Calculated properties

Crystal; Symmetry; Case; Method; Remark; Result
oxygen interstitial in melt-quenched amorphous InGaZnO4 (270 K/ps); -; at a site where it rests at charge 0 as a peroxide ion, with O bonded to In at 2.17 Å, In at 2.23 Å, In at 2.24 Å, and O bonded to Ga at 1.90 Å, In at 2.25 Å, Fermi level at the conduction band minimum, against ½O2; HISS; "a learned potential made the glass; not checked against measurements, and a related check on crystals missed; a single hole may be bound too weakly; one site in one model; a lower form of another sort isn't counted"; formation energy (charge -1) -0.29 eV
zinc-blende Ge0.5Si0.5; -; Ru_Si center, ordered structure, neutral charge state, defect concentration 1×10²⁰ cm⁻³; HSE06 (partly with r2SCAN force constants) + T-matrix and Boltzmann transport; "the same calculation in r2SCAN missed its lab check; from a small supercell, whose images affect the defect strongly; the real, disordered material conducts heat much less well"; "lattice thermal conductivity at 300 K (with only the defect's mass change) 70.2 W/(m K); lattice thermal conductivity at 300 K (with only the defect's force-constant change) 88.4 W/(m K)"
Zr(NMe2)4 adsorbed on Ge(100)-(2×1), with one Cl on each dimer atom; -; intact molecule, surface coverage 0.78 nm^-2; r2SCAN+rVV10; "the gap nearly closes, so it's sensitive to the cell and method; at best metastable, as a reacted form is lower in r2SCAN+rVV10"; "deformation energy of the surface 0.01 eV; deformation energy of the adsorbate 0.02 eV; interaction energy of the deformed adsorbate and surface -0.67 eV; nonlocal dispersion term of the adsorption energy -0.46 eV"
scission of surface-bound CH2C into surface-bound CH2 and a carbon adatom on Ru(0001); -; -; rev-vdW-DF2; not checked against measurements; reaction energy (each species adsorbed separately) 0.19 eV
Ru7B3; P6_3mc, No. 186; at the r2SCAN equilibrium geometry; r2SCAN + SOC + Boltzmann transport with a constant relaxation time; the same calculation in r2SCAN missed its lab check on Hall coefficients for a constant mean free path; "ordinary weak-field Hall coefficient at 295 K (negative if electron-like) (field along a) 4.86 ×10⁻¹⁰ m³/C; ordinary weak-field Hall coefficient at 295 K (negative if electron-like) (field along c) 8.62 ×10⁻¹⁰ m³/C; ordinary weak-field Hall coefficient at 295 K (negative if electron-like) (averaged over directions) 6.11 ×10⁻¹⁰ m³/C"
amorphous mixed oxide of indium, gallium and zinc in the atomic proportions 2:1:2; -; O atom (bonded to 2 In and 1 Ga at 1.81 to 2.10 Å), non-defective cell, melt-quench realization 4; LAK on r2SCAN geometries; "such values missed their lab check; a learned potential made the glass"; quadrupole coupling C_Q of ¹⁷O 4.93 MHz
reaction MoH2⁺(g, rearranged) → MoH(g) + H⁺(g); -; -; ωB97M-V//ωB97X-D3(BJ); not checked against measurements; dissociation energy at 0 K 8.90 eV
threefold-coordinated Si atom bonded to two Si and one O, close to the interface of Hf0.5Zr0.5O2/SiO2 on Si(001); -; 0.6 Å into the Si from interface 1, the upper (001) face of Si against SiO2, total charge 0, reaction: Si• + H2 → Si-H + H; r2SCAN; "one path at one site in one model; the released atom ends up bonded, not free; only H's modes are counted; the same calculation in HSE06 missed its lab check"; "zero-point correction to the forward barrier (with hydrogen) -0.108 eV; zero-point correction to the forward barrier (with deuterium) -0.077 eV; zero-point correction to the reverse barrier (with hydrogen) -0.147 eV; zero-point correction to the reverse barrier (with deuterium) -0.104 eV; zero-point correction to the reaction energy (with hydrogen) 0.039 eV; zero-point correction to the reaction energy (with deuterium) 0.027 eV"
amorphous SiO2 bearing 4.1 OH groups per square nanometer; -; C atom (bonded to 2 N, and to Si of the surface) of intact adsorbed 1,3-dimethylimidazol-2-ylidene, areal coverage of 0.69 per square nanometer; PBEsol ΔSCF on r2SCAN+rVV10 geometries; "not checked against measurements; one small patch, and a learned potential made the glass; the surface is metastable, as it has a lower form; at best metastable, as a reacted form is lower"; core-level C 1s binding-energy shift (relative to C bonded to 2 N in gaseous IMe) 1.99 eV
PF3 overlayer on NiSi(111) with both Ni and Si exposed; -; simulation cell of 1.16 nm² in the surface plane; RPBE//rev-vdW-DF2; "not checked against measurements; the surface itself rearranges; at best metastable in rev-vdW-DF2; a forced packing, past saturation"; mean adsorption energy per adsorbate (negative if bound) (6.0 per nm²) 0.57 eV
P42/nmc-phase Hf0.5Zr0.5O2 whose cation sites are 6.25% Sc and whose O sites are 1.56% vacant, the vacancies compensating the dopant; -; unstressed, disorder represented by a single Hf15Zr15Sc2O63 quasirandom cell; r2SCAN; the same calculation in r2SCAN+rVV10 missed its lab check; energy relative to the polar Pca21 phase 37.9 meV per formula unit
In-Sn-Zn-O in the amorphous phase, cation composition In:Sn:Zn = 4:1:1; -; -; DD-PBE0; "a learned potential made the glass; not checked against measurements; larger cells give narrower gaps"; theoretical gap with tail states 2.63 eV
MoO2I2···CH3OH reactant complex on the gas-phase addition pathway to Mo(OHCH2O)(OH)I2; -; spin multiplicity 1; ωB97X-D3(BJ); -; "H-C distance (bond that the reaction breaks) 1.10 Å; H-C Mayer bond order (bond that the reaction breaks) 0.97; H-O distance (bond that the reaction forms) 2.76 Å; H-O Mayer bond order (bond that the reaction forms) 0.00; C-O distance (bond that the reaction forms) 3.01 Å; C-O Mayer bond order (bond that the reaction forms) 0.00"
Mo(110) (clean surface); -; reaction MoO2Cl2 → MoOCl* + O* + Cl* (in which further bonds part too), lateral cell area: 1.12 nm²; RPBE//r2SCAN+rVV10; "r2SCAN+rVV10 missed its lab check on barriers; a higher saddle may lie on the way; a lower path may exist; a structure isn't fully relaxed; other bonds change too"; "transition-state energy (relative to the separated reactants) -2.64 eV; largest barrier from a minimum on the path itself 0.03 eV"
oxidation of the Si-Ge bond in the SiGe cluster model Si(GeH3)(OH)2-GeH3 by aqueous peracetic acid; -; 3 additional explicit water molecules, 1 M etchant, stepwise oxidation; PBE0-D3(BJ)/SMD//B3LYP-D4; "this method missed its lab check; the change with temperature is unreliable; ωB97M-V's barriers for Ge and SiGe are far above those from measured etch rates"; log10 of the Eyring rate per bond in s⁻¹ (80 °C, 1 mol/L of etchant) 1.0
supported Ag_2 cluster on a single layer of WSe2; -; lowest-energy isomer identified, without surface reaction; rev-vdW-DF2; the same calculation in r2SCAN+rVV10 missed its lab check; "binding energy per atom against isolated adatoms (positive if bound) 0.61 eV; energy to detach one atom as an isolated adatom 1.22 eV; energy per atom relative to the bulk metal 1.57 eV; binding energy per atom against free atoms (positive if bound) 1.20 eV"
Si (silicon); -; Os_i center, charge +1, spin 1/2, about D2d symmetry, nucleus: Os with 10 Si at 2.45 to 2.75 Å, part of the defect and with the most spin; HSE06; "transition-metal guests' couplings missed their lab check; sensitive to the k-mesh; much of the isotropic part may be the PAW potential's error; the PAW potential made test molecules' isotropic parts too large; the orbital term is left out, and may be large; the isotropic part lacks core polarization; in a test radical the isotropic part was over 25% off the all-electron value"; isotropic ¹⁸⁹Os hyperfine coupling a -154 MHz
the hcp Ru(0001) / 7.3 O atoms per nm² / CsCl-type NiAl(110) junction; -; listed from the bottom up, matched at 13:7 surface cells, strained by up to 1.1%, close-packed rows parallel; RPBE; "the same calculation in r2SCAN missed its lab check; an idealized interface; the parted faces rebuild; a lower structure may exist"; work of separation (at the weakest cut) 2.08 J/m²
baddeleyite-type hafnium oxide; -; H_i–F_O complex, charge -2, at a 4-fold site of O, C1 symmetry, local vibrational mode: the 2nd highest of 3; r2SCAN; -; "harmonic wavenumber 1408 cm-1; harmonic wavenumber (D in place of the defect's H) 1011 cm-1"
dissociation of adsorbed SiH2N(CH3)2 into SiHN(CH3)2* and H* on Si-terminated NiSi2(111); -; -; rev-vdW-DF2; not checked against measurements; reaction energy (each species adsorbed separately) -0.11 eV
gaseous Hf(OtBu)3⁺; -; singlet, cation of: tris(tert-butoxo)hafnium; ωB97X-D3(BJ); -; "Hirshfeld charge on the Hf atom 1.15 e; Hirshfeld charge on each tert-butoxo ligand -0.05 e"
bare Cu(111); -; "reaction C5H9O2* + H2 → tBuCOOH + H* at a full inhibitor layer of pivalic acid (bound by tBuCOOH → C5H9O2* + ½ H2; 3.4 per nm²), 1.48 nm² cell, gas at 10 Pa"; transition-state theory on r2SCAN+rVV10; this method missed its lab check on layers' densities and losses; "Arrhenius activation energy of the reaction from the adsorbed state (250 °C) 0.64 eV; log10 of the prefactor of the reaction from the adsorbed state in s⁻¹ (250 °C) 11.9; log10 of the rate constant of the reaction from the adsorbed state in s⁻¹ (250 °C) 5.7; log10 of the reverse rate constant in s⁻¹ (250 °C) 8.8; Arrhenius activation energy of desorption of the gaseous product (250 °C) 0.60 eV; log10 of the prefactor of desorption of the gaseous product in s⁻¹ (250 °C) 17.9"
isolated K atom on suspended pristine single-layer h-BN; -; -; RPBE on r2SCAN+rVV10 geometries; not checked against measurements; barrier to pass through the sheet from where it lands 10.42 eV
CoSi (cobalt monosilicide); P2_13, No. 198; unsupported 0.51-nm-thick nanosheet with (111) faces, made, 8 atomic layers thick, inequivalent surfaces, Co termination on top, cleaved 0.71 Å above the next Si plane, current in the [10-1] direction at 300 K; r2SCAN; "not checked against measurements; a lower magnetic state may have been missed; magnetic here, unlike the bulk, perhaps spuriously; functionals differ widely on its moments"; "ballistic conductance per width 1.48 G₀/nm; ballistic conductance per cross-sectional area 0.226 ×10¹⁵ S/m²; ratio to the bulk's ballistic conductance per area 3.43; ratio to the bulk's conductivity (at the same constant relaxation time) 6.14; share of the ballistic conductance in the majority spin channel 100 %"